{"formula": "a-SiO2 (4.1 OH/nm²)", "case": "MoCl5 adsorbed on a full inhibitor layer of benzoic acid (bound by PhCOOH + OH* → C7H5O2* + H2O; 3.4 per nm²), surface cell area 1.45 nm², p = 10 Pa", "xc": "transition-state theory on r2SCAN+rVV10", "remark": "not checked against measurements; one patch of a glass that a learned potential made; the slab has a lower form; with estimated vibrations", "log10(equilibrium coverage) of the molecularly adsorbed species at 400 °C, as a fraction of sites and with reactions neglected": -8.2}
{"formula": "clean W(110) surface", "case": "(cyclopentadienyl)tris(dimethylamido)hafnium adsorbed on a full inhibitor layer of aniline (bound by aniline → C6H6N* + ½ H2; 2.7 per nm²), less one molecule per cell,, surface cell area 1.48 nm², p = 10 Pa", "xc": "transition-state theory on optB88-vdW//r2SCAN+rVV10", "remark": "not checked against measurements; its electronic state is in doubt; with estimated vibrations", "log10(equilibrium coverage) of the molecularly adsorbed species at 250 °C, as a fraction of sites and with reactions neglected": -3.8}
{"formula": "amorphous HfO2 with 6.7 OH per nm²", "case": "tetrakis(dimethylamido)hafnium adsorbed on a full inhibitor layer of benzotriazole (bound by benzotriazole + OH* → C6H4N3* + H2O; 4.2 per nm²), less one molecule per cell,, 1.19 nm² cell, gas at 10 Pa", "xc": "transition-state theory on HSE06-D3(BJ)//r2SCAN+rVV10", "remark": "not checked against measurements; one patch of a glass that a learned potential made; with estimated vibrations", "log10(equilibrium coverage) of the molecularly adsorbed species at 250 °C, as a fraction of sites and with reactions neglected": -7.8}
{"formula": "amorphous MoO3 with 4.1 OH per nm² (a model of molybdenum's native oxide)", "case": "bis(ethylcyclopentadienyl)ruthenium adsorbed on a full inhibitor layer of (dimethylamino)trimethylsilane (bound by SiMe3(NMe2) + H* → SiC3H9* + C2H7N; 2.7 per nm²), less one molecule per cell,, 1.46 nm² cell, gas at 10 Pa", "xc": "transition-state theory on r2SCAN+rVV10", "remark": "not checked against measurements; one patch of a glass that a learned potential made; with estimated vibrations", "log10(equilibrium coverage) of the molecularly adsorbed species at 250 °C, as a fraction of sites and with reactions neglected": -4.4}
{"formula": "bare (100) face of TiN", "case": "bis(cyclopentadienyl)nickel adsorbed on a full inhibitor layer of butanethiol (bound by BuSH → C4H9S* + ½ H2; 5.6 per nm²), less one molecule per cell,, surface cell area 1.78 nm², p = 10 Pa", "xc": "transition-state theory on r2SCAN+rVV10", "remark": "not checked against measurements; the reference layer relaxed to a lower form; with estimated vibrations", "log10(equilibrium coverage) of the molecularly adsorbed species at 250 °C, as a fraction of sites and with reactions neglected": -8.9}
{"formula": "clean Mo(110) surface", "case": "H2 adsorbed on a full inhibitor layer of butanoic acid (bound by nPrCOOH → C4H7O* + O* + ½ H2; 3.9 per nm²), surface cell area 1.54 nm², p = 10 Pa", "xc": "transition-state theory on rev-vdW-DF2//r2SCAN+rVV10", "remark": "r2SCAN+rVV10 missed its lab check on layers' densities and losses", "log10(equilibrium coverage) of the molecularly adsorbed species at 250 °C, as a fraction of sites and with reactions neglected": -11.7}
{"formula": "clean Ru(0001) surface", "case": "tricarbonyl(trimethylenemethane)ruthenium adsorbed on a full inhibitor layer of 1,3-diisopropylimidazol-2-ylidene (bound by IiPr → C9H15N2* + ½ H2; 1.9 per nm²), surface cell area 1.57 nm², p = 10 Pa", "xc": "transition-state theory on rev-vdW-DF2//r2SCAN+rVV10", "remark": "not checked against measurements; with estimated vibrations", "log10(equilibrium coverage) of the molecularly adsorbed species at 250 °C, as a fraction of sites and with reactions neglected": -10.8}
{"formula": "bare Cu(111)", "case": "MoO2Cl2 adsorbed on a full inhibitor layer of butanethiol (bound by BuSH → C4H9S* + ½ H2; 6.1 per nm²), less one molecule per cell,, 1.48 nm² cell, gas at 10 Pa", "xc": "transition-state theory on r2SCAN+rVV10", "remark": "not checked against measurements; the inhibitors move aside, over an unknown barrier; with estimated vibrations", "log10(equilibrium coverage) of the molecularly adsorbed species at 400 °C, as a fraction of sites and with reactions neglected": -4.2}